Calculated properties

According to HSE06, a neutral vacancy on the oxygen sublattice in CdAs2O6 (P-31m) has a change of the net moment by a vacancy of 0.00 μB.
At the r2SCAN+rVV10 level, a neutral Bi vacancy in BiSiS3 (R-3) shows a change of the net moment by a vacancy of 0.00 μB.
At the r2SCAN level, a neutral vacancy on the platinum sublattice in Ta3Ir2PtAl2Sb (I-4m2) shows a change of the net moment by a vacancy of 0.00 μB.
At the r2SCANh level, a neutral vacancy on the oxygen sublattice in MnHfO3 (R3c) shows a change of the net moment by a vacancy of 0.00 μB.
At the r2SCAN+rVV10 level, a neutral vacancy on the aluminum sublattice in ordered AlSb0.2As0.8 (I-4) shows a change of the net moment by a vacancy of 0.00 μB.
According to r2SCAN, a neutral vacancy on the titanium sublattice in TiNi2Rh (P4/mmm) has a change of the net moment by a vacancy of 2.31 μB.
At the r2SCAN level, a neutral O vacancy in Sr4NiFeGe2O12 (P4/mmm) shows a change of the net moment by a vacancy of 1.51 μB.
According to r2SCAN+rVV10, a neutral vacancy on the antimony sublattice in Sc3SbSe6 (C2/m) has a change of the net moment by a vacancy of 0.00 μB.
At the r2SCAN level, a neutral vacancy on the beryllium sublattice in BeCN2 (I-4m2) shows a change of the net moment by a vacancy of 2 μB.
At the r2SCAN level, a neutral vacancy on the oxygen sublattice in CoNbO4 (C2/m) shows a change of the net moment by a vacancy of 0.00 μB.
According to r2SCAN+rVV10, a neutral vacancy on the sulfur sublattice in Ca3CdZnAs2S2 (P2_1/m) has a change of the net moment by a vacancy of 0.00 μB.
At the r2SCAN level, a neutral vacancy on the oxygen sublattice in MgGe(BO3)2 (R-3) shows a change of the net moment by a vacancy of 0.00 μB.